Simulation summary

crystal & symmetry & case & theory & remark & result \\
\hline
bare m-HfO₂(001) surface & - & intact adsorbed Hf(NMe2)4, coverage 0.95 per nm² & r²SCAN on r²SCAN+rVV10 geometries & the surface is metastable, as it has a lower form; partly dissociated, with a bond stretched by over 18%; includes a rearrangement of the slab & ΔE_vac (adsorbate-covered minus adsorbate-free surface) -0.67 eV \\
Pt & Fm-3m & interstitial Br, most stable site, Br next to 4 Pt, Br taken from HBr with release of H2 & r²SCAN+rVV10 on rescaled r²SCAN geometries & not checked against measurements; run without spin, though r2SCAN would give the crystal moments; the small cell strains the interstitial, raising its energy & energy of solution ΔE_sol (ZPE not included) 7.30 eV; solution energy including r2SCAN zero-point energy 7.32 eV \\
amorphous InGaZnO_x (In/Ga/Zn molar ratio 4/1/1) & - & In atom (bonded to 5 O; 3.15 Å from the defect) at an O vacancy holding one H (charge -1; as H on metal; the missing O was bonded to 4 In; nearest metals In at 1.8 Å, In at 2.1 Å, In at 2.5 Å, In at 2.5 Å and Ga at 3.4 Å) & LAK on r²SCAN geometries & such values missed their lab check, which had only other elements; a learned potential made the glass; it may ionize in a larger cell; metals trap two of the electrons, and in HSE06 such forms are almost never as stable as charge +1 & C_Q (e²qQ/h) of ¹¹⁵In 265 MHz \\
amorphous-phase Na₂Si₂O₅ & - & reaction Na-O + H2 → Na-H + H-O of one molecule with one Na-O bond, at one 2.24 Å bond picked as typical, with the attacked Na bonded to 5 O, and the leaving O to 1 Si and 3 Na at angles of 86°, 116° and 120° to the bond & r²SCAN+rVV10 & not checked against measurements; a learned potential made the glass; other bonds change too; the search is unsure in glasses with a metal; includes a lasting rearrangement of the glass & reactant complex energy with respect to the isolated molecule and the empty glass 0.79 eV \\
the reaction Ti(C6H6)2(g) + 2 SiH2I2(g) → TiSi2(s) + C6H6(g) + 3 C2H2(g) + 2 H2(g) + 4 I(g) & - & - & r²SCAN+rVV10//rev-vdW-DF2 & this method missed its lab check, putting depositions too far uphill & electronic contribution to the reaction energy 12.83 eV; ΔrG at 200 °C, pi = 1 bar for every gas 8.33 eV; ΔrG at 300 °C, pi = 1 bar for every gas 7.45 eV; ΔrG at 400 °C, pi = 1 bar for every gas 6.57 eV \\
zinc-blende-type AlN alloyed with Mg and Sn at cation fractions of 8.33% and 8.33%, respectively & - & stress-free, one quasi-random Al40Mg4Sn4N48 cell & HSE06 on r²SCAN+rVV10 geometries & not checked against measurements & VBO vs. wurtzite phase, anion-site alignment 0.23 eV; lowest unoccupied level relative to that of the wurtzite phase, aligned at the anions -0.02 eV \\
the aqueous oxidation of the Ge-Ge bond of Ge(GeH3)3-GeH3 (a cluster model of germanium) by H2O2 with HCl & - & 3 further explicit waters, etchant at 1 mol/L, its parts already together, one-step oxidation & ωB97M-V/SMD//B3LYP-D4 & this method missed its lab check; probably too high, as this functional overestimates saddles with a long O-O bond; ωB97M-V's barriers for Ge and SiGe are far above those from measured etch rates & ΔE‡_elec(gas) contribution to ΔG‡ (25 °C) 79.9 kJ/mol; continuum solvation term of the activation Gibbs energy ΔG‡ at 25 °C 12.2 kJ/mol; ZPE part of the Gibbs barrier (25 °C) -1.6 kJ/mol; thermal enthalpy contribution to the Gibbs free energy of activation at 25 °C 2.1 kJ/mol; -TΔS term in the Gibbs free energy barrier at 25 °C 52.9 kJ/mol \\
amorphous Ga-Zn oxide (Ga:Zn = 2:1) & - & Zn atom (bonded to 5 O at 1.92 to 2.26 Å), defect-free, quenched sample 6 & HSE06 on r²SCAN geometries & such values missed their lab check; a learned potential made the glass & C_Q(⁶⁷Zn) -23.6 MHz \\